Computed values

| Compound | Symmetry | System | Method | Remark | Result |
|---|---|---|---|---|---|
| Fe13Ge3 | Pm-3m | -1.5% uniaxial strain along [111] | HSE12s | - | theoretical band gap 0.00 eV |
| Cr3Au5 | Cmmm | +3% biaxial strain in the (001) plane | PBEsol | not the ground state | density of electronic states g(E) within roughly 0.2 eV on either side of the Fermi level 0.820 states/eV per atom; spin polarisation near the Fermi level 46.85 %; maximum site-projected spin moment 3.601 μB; E_strain 12.97 meV atom⁻¹; mean in-plane stress σ∥ (positive = tensile) 3.992 GPa |